{"formula": "m-ZrO2", "case": "La substituting for Zr (La_Zr), μ_tot(q = +2) = 3 μB, μ_tot(q = +1) = 2 μB", "xc": "HISS + one-dimensional multiphonon theory with HSE06 coupling", "remark": "the same atoms are lower as another defect; the host also self-traps holes; from an extrapolated curve; such values missed their lab check badly, and real capture can be far faster", "direct non-radiative multiphonon capture cross-section for holes at 300 K, defect initially in charge state +1 [cm²]": 6.1e-17}
{"formula": "clean (110) surface of InAs", "case": "etch step (*As)(*AsH)(*F)InF2 → the surface without it + InF3(g) (InF3 leaving; once the site has reacted with 3 HF), surface unit cell of 1.57 nm²", "xc": "ωB97M-V//r²SCAN+rVV10", "remark": "not checked against measurements; it's only for a move to another site", "surface reaction energy before product desorption [eV]": 0.20}
{"formula": "amorphous Ga-Zn oxide (Ga:Zn = 1:2)", "case": "Zn atom (bonded to 4 O at 1.91 to 2.11 Å) (the lower in coupling of 2 such), defect-free, quenched sample 5", "xc": "r²SCAN with semicore states", "remark": "such values missed their lab check; a learned potential made the glass", "⁶⁷Zn quadrupole coupling constant (C_Q) [MHz]": -18.7}
{"formula": "gaseous GeH(CH2CH3)3", "xc": "ωB97X-D3(BJ)", "electric dipole magnitude [D]": 0.57}
{"formula": "Ru segregated at the Σ7 (321)[-111] symmetric tilt grain boundary in fcc Ir", "case": "solute coverage of one atom per 0.83 nm²", "xc": "RPBE", "remark": "only its sign in r2SCAN was checked against measurements", "effect of solute on work of separation, per solute atom, Rice-Wang (positive = cohesion-enhancing, negative = embrittling), ground-state solute site on either fracture surface [eV]": -0.04}
{"formula": "elementary step W(cyclo[CCHCHCHCHCH])(ads) → W(ads) + cyclo[CCHCHCHCHCH](ads) on the W(110) surface", "xc": "harmonic transition-state theory on rev-vdW-DF2", "remark": "this method missed its lab check on barriers; an adsorbate's ring lies on the surface, and has nearly left its metal", "log₁₀ of the forward rate constant k_f (s⁻¹) at 200 °C": 4.3, "log₁₀ of the forward rate constant k_f (s⁻¹) at 300 °C": 5.8, "log₁₀ of the forward rate constant k_f (s⁻¹) at 400 °C": 6.9}
{"formula": "gaseous Rh(C5Me5)", "case": "name: (pentamethylcyclopentadienyl)rhodium", "xc": "binary-encounter-Bethe (BEB) theory on G0W0 levels//ωB97X-D3(BJ)", "remark": "not checked against measurements", "total EI cross section (50 eV) [Å²]": 35.8, "total EI cross section (70 eV) [Å²]": 37.1, "total EI cross section (100 eV) [Å²]": 35.7, "total EI cross section (200 eV) [Å²]": 28.0, "total EI cross section (500 eV) [Å²]": 16.3, "total EI cross section (1000 eV) [Å²]": 9.86}
{"formula": "wurtzite GaN", "sg": "P6_3mc", "case": "B substituting for Ga complexed with a Ga vacancy (B_Ga–V_Ga), charge 0, C1 symmetry, local vibrational mode: the 5th highest of 6, in a phonon gap", "xc": "r²SCAN", "remark": "the ground state's spin is unsure", "fraction of the mode's kinetic energy localized on the defect's B atom": 0.23, "normalized kinetic energy distribution (KED) weight in the mode for a neighboring N atom 1.59 Å away from the defect's B": 0.23, "normalized kinetic energy distribution (KED) weight in the mode for a neighboring N atom 1.67 Å away from the defect's B": 0.13, "fraction of the mode's kinetic energy on an N atom 1.65 Å from the defect's B (larger fraction of 2 such atoms)": 0.12, "KE(N)/KE(mode) for N at 1.65 Å from defect B (lower ratio of 2 such atoms)": 0.09, "polar angle θ of the displacement relative to c (defect B) [°]": 49}
{"formula": "cubic Y2O3", "sg": "Ia-3", "case": "Ni substituting for Y (Ni_Y), 6-coordinate Y site, mean Y–O bond length 2.28 Å, spin-only moments 1 μB (charge -2) and 0 μB (charge -3), charge -2 in a higher-lying local minimum", "xc": "r²SCAN", "remark": "it has rearranged away from the named sites; such barriers missed their lab check, and real ones can be far lower", "classical barrier for electron capture at charge state -2 (configuration-coordinate diagram) [eV]": 0.07, "Marcus barrier height for electron trapping at the defect with charge -2 [eV]": 0.06}
{"formula": "Si0.5Ge0.5(100)-(2×1):H (one H per dimer atom)", "case": "etch step F2(g) → F (on a further Si) + F (on the site's own Ge), with the surface's Si-Ge and Ge-Si parted, and Si-Ge formed (the first reaction of F2 near the Ge-Ge back bond of (*Ge)(*Si)(*SiH)GeH), at a site with one Ge that starts bonded to H at 1.54, Si at 2.40, Si at 2.46 and Ge at 2.44 Å, 1.22 nm² cell", "xc": "HSE06-D3(BJ)//r²SCAN+rVV10", "remark": "not checked against measurements; one random arrangement of the alloy", "reaction energy ΔE_r (product relative to isolated reactants) [eV]": -5.57}
{"formula": "a shorted capacitor of polar (Pca21) Hf0.5Zr0.5O2 (001) between RuAl(110) electrodes", "case": "8 cation planes thick, ordered alloy, CsCl-type RuAl strained to fit the film, abrupt single-domain model, polarization counted from cubic fluorite, with 1/2 O removed and 1/2 N added for each outermost cation at its top interface, polarized toward the top interface, at the interface that the polarization points away from", "xc": "r²SCAN+rVV10", "remark": "not checked against measurements", "areal number density of film Zr to electrode Al contacts [per nm²]": 2.5, "min. contact length (film Zr to electrode Al) [angstrom]": 2.94, "average length of interfacial contacts between Zr atoms of the film and Al atoms of the electrode [angstrom]": 2.97, "areal number density of film Hf to electrode Al contacts [per nm²]": 5.0, "min. contact length (film Hf to electrode Al) [angstrom]": 3.07, "average length of interfacial contacts between Hf atoms of the film and Al atoms of the electrode [angstrom]": 3.24}
{"formula": "one Cl atom on free-standing monolayer H-phase WSe2 with the closest cross-face pair of Se vacancies", "xc": "r²SCAN+rVV10", "remark": "r2SCAN+rVV10 missed the one such barrier measured; bonds of the sheet break open", "sheet-crossing barrier E_b referenced to the landing site [eV]": 3.21, "energy at the translocation transition state referenced to the gas-phase atom [eV]": -0.04, "energy at the through-sheet transition state with respect to half a Cl2 molecule [eV]": 1.25, "energy relative to an adatom on the pristine sheet, at the transition state for passing through [eV]": 0.92}
{"formula": "an O dangling bond (backed by one Si) with added F near the interface of SiO2 on the polar faces of 4H-SiC", "case": "3.3 Å into the amorphous SiO2 from interface 1, the Si face, (0001), of 4H-SiC against SiO2", "xc": "HSE", "remark": "one site in one model; the site was built around H, so may be tight; a lower structure may be missing; the passivant doesn't stay bonded at the defect; the defect moves or rebonds away from this site; a nearby site is lower; a lower state of another sort isn't counted; its depth differs with its charge; not checked against measurements", "dissociation energy for release of a free F atom, defect charge q = 0 in both initial and final states [eV]": 4.58}
{"formula": "Si(100)-(2×1) surface with all dimers doubly occupied by Br (one per dimer atom)", "case": "one impact of a neutral 25 eV Kr atom, impinging normally, impact parameters 0.93 Å (Br, 2.1 Å above the top) and 0.70 Å (Si, at the top), slab 0 K, depth below the host's uppermost atom, negative if above", "xc": "r²SCAN molecular dynamics", "remark": "one trajectory, not a mean", "substrate kinetic energy E_k at 667.9 fs [eV]": 5.78}
{"formula": "initial complex formed between PtF6 and CH3OH in the gas phase before protolytic cleavage to Pt(CH3O)F5 and HF", "case": "spin triplet", "xc": "r²SCAN-D4//ωB97X-D3(BJ)", "remark": "not checked against measurements; strong spin-orbit coupling is left out", "ΔH_298 with respect to the isolated reactants [kJ mol⁻¹]": -100.4}
{"formula": "HfSi2", "sg": "Cmcm", "case": "C49 structure, axes c < a < b, in shear on (010) along [100], other stresses relaxed", "xc": "r²SCAN", "minimum eigenvalue of the acoustic tensor at 17.5% shear strain [GPa]": 19.4}
{"formula": "the gas-phase protolysis BI(CH3)2 + HI → BI2CH3 + CH4", "xc": "transition-state theory with Eckart tunneling on ωB97M-V//ωB97X-D3(BJ)", "remark": "this method missed its lab check on rates", "log10 of the high-pressure-limit rate constant (cm³ molecule⁻¹ s⁻¹) at 100 °C": -28.2, "log10 of the high-pressure-limit rate constant (cm³ molecule⁻¹ s⁻¹) at 200 °C": -25.2, "log10 of the high-pressure-limit rate constant (cm³ molecule⁻¹ s⁻¹) at 300 °C": -23.2, "log10 of the high-pressure-limit rate constant (cm³ molecule⁻¹ s⁻¹) at 400 °C": -21.7}
{"formula": "near-interface Ge vacancy in GeO2/Ge(001)", "case": "0.9 Å into the Ge from interface 1, at a site bonded to 2 Ge + 2 O", "xc": "r²SCAN", "remark": "one site in one model; the defect moves or rebonds away from this site; includes a wider rearrangement of the stack; not converged with the cell's size; the same calculation in HSE06 missed its lab check", "effective electron correlation energy, U_eff, of the defect in charge state -3 [eV]": -0.03}
{"formula": "splitting of the silicon model compound SiH2(SiH3)-SiH3 at the Si-Si bond by HF in water", "case": "1 extra explicit H2O, 1 M etchant, associative mechanism", "xc": "DLPNO-CCSD(T)/CBS//B3LYP-D4 plus ωB97M-V/SMD solvation", "remark": "this method missed its lab check", "ΔG‡ at 25 °C (maximum rise in G from the reactants or any prior minimum) [kJ mol⁻¹]": 165.9, "log10 of the Eyring rate constant per bond (s⁻¹) at 25 °C and 1 M etchant": -16.3}
{"formula": "alpha-Al2O3", "case": "Zn substituting for Al complexed with a Cu interstitial defect (Zn_Al–Cu_i), charge +1, spin 1/2, about C1 symmetry, nucleus: O with 3 Al at 1.86 to 2.07 Å, 1 Cu at 1.95 Å and 1 Zn at 2.13 Å, 1.95 Å from the atom with the most spin", "xc": "DD-PBE0 on HSE06 geometries", "remark": "the sign means little, as η is near 1", "¹⁷O C_Q [MHz]": 2.09}
{"formula": "single As vacancy near where Al2O3 meets the Ga-terminated (001) face of GaAs", "case": "distance into GaAs from interface 1: 1.7 Å (upper cation-terminated (001) face of GaAs, Al2O3 overlayer)", "xc": "TASK", "remark": "one site in one model; a metastable level in HSE06; the defect moves or rebonds away from this site; includes a wider rearrangement of the stack; the same calculation in HSE06 missed its lab check", "Fermi level position above the GaAs VBM where the stable charge state changes between -1 and -2 [eV]": 1.24}
{"formula": "an O vacancy near the interface of HfO2/SiO2 on Si(001)", "case": "0.1 Å into the amorphous HfO2 from interface 3, the second interface of SiO2 with HfO2, at a site bonded to 2 Hf + 1 Si", "xc": "HSE", "remark": "one site in one model; a lower structure may be missing; this method missed its lab check", "effective electron correlation energy, U_eff, of the defect in charge state +1 [eV]": -2.08}
{"formula": "zircon-type ZrSiO4", "case": "P substituting for Si complexed with an O vacancy (P_Si–V_O), most favourable atomic arrangement for each defect charge", "xc": "HSE", "remark": "the spin is unsure; not checked against measurements", "trap level E_t − E_v (0/-) [eV]": 5.60, "pressure coefficient of the (0/-1) charge transition level with respect to the valence band edge [meV/GPa]": -2, "pressure coefficient of E_C − ε(0/-1) [meV/GPa]": 29}
{"formula": "clean GaN(10-10), with one Sc atom in the nearest like top site that isn't bonded to the site", "case": "reaction Ga(CH3)3(g) → Ga(CH3)2* + CH3* (dissociative adsorption; Ga(CH3)2 goes to the N atom and CH3 to the Ga atom) at two bonded surface atoms (bare Ga and bare N), 1.32 nm² cell", "xc": "r²SCAN+rVV10", "remark": "this method missed its lab check on barriers", "barrier height referenced to the adsorbed state [eV]": 0.09, "relative energy of the transition state (zero = separated reactants) [eV]": -1.96, "reverse activation energy [eV]": 0.61}